{"formula": "O vacancy with added S near the amorphous HfO2/amorphous In2O3 interface", "case": "distance from interface 1 into the amorphous In2O3: 0.6 Å", "xc": "TASK", "remark": "one site in one model; the glass itself may hold the carrier; the passivant doesn't stay bonded at the defect; includes a wider rearrangement of the stack; the same calculation in HSE06 missed its lab check", "(+4/+2) charge transition level above the a-In2O3 VBM [eV]": 0.97}